## Li1 Na2 S3 (Amm2)
RPBE results
electron effective mass: 0.35 m_e

## Li3PS4 (I-42m), +0.75% biaxial strain in the (110) plane
GLLB-SC results
electron effective mass: 1.31 m_e

## ordered Sc0.5In0.5N (Cm)
revTPSS results
electron effective mass: 0.23 m_e

## As1 Ga1 In2 P2 (Imm2)
mBJ results
electron effective mass: 0.11 m_e

## ordered Mg0.2Zn0.8S (R3m), pressurized to 16 GPa
BLYP results
electron effective mass: 0.20 m_e

## Sc2InGaO6 (R3), +3% uniaxial strain along [1-100], other dimensions held
PBEsol results
electron effective mass: 0.42 m_e

## Al1 O6 Sc3 (Cm)
LDA results
electron effective mass: 1.57 m_e

## Zn4SSeTe2 (Pm), at 1.5 GPa
LDA results
electron effective mass: 0.11 m_e

## LuIn2GaO6 (R3)
PBEsol results
electron effective mass: 0.25 m_e

## Ge2 Sc2 Te5 (P-3m1), pressurized to 2 GPa
rev-vdW-DF2 results
electron effective mass: 0.46 m_e

## Ca1 N8 Si6 (Imm2)
PBE results
electron effective mass: 1.46 m_e

## SnGeSeTe (R3m), +3.38% shear strain between [0001] and [1-100]
PBEsol results
remark: doubtful: the gap is so narrow that the bands may be inverted
electron effective mass: 0.17 m_e

## Ca1 Cl4 Sn1 (P4/nmm), pressurized to 3 GPa
LDA results
electron effective mass: 0.51 m_e

## Ge2 N8 Si1 Sn3 (Pm)
PBEsol results
electron effective mass: 0.19 m_e

## moschelite (HgI) (I4/mmm)
r²SCAN+D3(BJ) results
electron effective mass: 0.21 m_e

## PbSi5C6 (P3m1)
GLLB-SC results
electron effective mass: 0.48 m_e